compound	space group	theory	remark	enthalpy of mixing ΔH_mix from the C2/m end members Sn6S5 and Sn6Se5 [meV atom⁻¹]
Sn6Se2S3	#5	r²SCAN	doubtful: the cell and its end members may not have kept one structure	6.389
Sn6Se3S2	#12	r²SCAN	doubtful: the cell and its end members may not have kept one structure	-6.539